H<sub>6</sub>O<sub>2</sub>ICl in R3m, under biaxial strain of -3% in the (0001) plane | PET-MAD-S 1.6+D3(BJ) (machine-learned potential) | volume: 13.6 Å³/atom
NiAl2 in Fm-3m | r2SCAN | volume: 14.9 Å³/atom
CdHgSTe in Cm | PET-OMAD-S (machine-learned potential) (remark: without LO-TO splitting) | highest zone-center phonon: 273 cm-1
Ca-Ni-Pd compound Ca<sub>2</sub>NiPd in Immm | BLYP | density of states within about 0.4 eV of the Fermi level: 0.466 states/eV per atom
ordered AlP<sub>0.5</sub>Sb<sub>0.5</sub> in Pmc2<sub>1</sub>, uniaxial [001] strain of +1.2% | r2SCAN+D3(BJ)-ATM (remark: doubtful) | static dielectric constant: 10.9
CdHgC<sub>4</sub>N<sub>4</sub>SeS<sub>3</sub> in P1 | r2SCAN+D3(BJ)-ATM (remark: doubtful: it includes the strain energy of another functional's geometry) | energy of mixing from CdHgC4N4Se4 and CdHgC4N4S4 in the I-4 structure: 0.296 meV/atom
scandium lead titanium oxide Sc<sub>2</sub>PbTiO<sub>6</sub> in R3 | SOGGA | electron effective mass: 2.95 m_e
zirconium sulfide ZrS<sub>2</sub> in R-3m | r2SCAN+D3(BJ) | lattice constant a: 3.673 Å | lattice constant c: 35.39 Å | density: 3.744 g/cm³ | mean distance to the nearest neighbour: 2.563 Å | shortest distance from Zr to its first shell of neighbours: 2.563 Å | longest distance from Zr to its first shell of neighbours: 2.563 Å [measured: ZrS2 (phase not stated): density 3.87 g/cm³ (hexagonal)]
strontium palladium silicide SrPdSi<sub>3</sub> in I4mm | PET-OMAD-S (machine-learned potential) | lowest optical phonon at the zone centre (negative if imaginary): 122.6 cm⁻¹
Zr-Cd compound Zr<sub>5</sub>Cd in Cmmm | PET-OMat-S (machine-learned potential) | formation energy: -0.04 eV/atom
scandium tin oxide Sc<sub>2</sub>SnO<sub>5</sub> in Cmc2<sub>1</sub> | PBEsol | electron effective mass: 0.52 m_e
barium cadmium oxide Ba<sub>3</sub>CdO<sub>4</sub> in Cmmm | PBEsol+D3 | calculated smallest direct gap: 1.644 eV